Computed values

Compound; Case; Theory; Remark; Result
hcp Ru (10-12)[1-210] symmetric tilt grain boundary containing Ag; one segregated atom for every 0.69 nm² of boundary; r²SCAN; not checked against measurements; free-surface segregation energy, ΔE_seg^FS, relative to substitutional solute in bulk Ru, for the lowest-energy site on either fracture surface (negative = segregation favored) -2.51 eV
copper at the coincidence interface joining Ru(0001) to β-Si3N4(0001); one impurity atom per 1.58 nm², near-coincidence match of 25:3 surface cells, in-plane rotation 30°, misfit accommodated by straining Si3N4 2.6% and 2.6%; r²SCAN; "not checked against measurements; an idealized interface, with no sites tried inside the Si3N4; may not be fully relaxed"; solute segregation energy to the free Ru fracture surface relative to a substitutional site in bulk Ru (negative if bound) -0.95 eV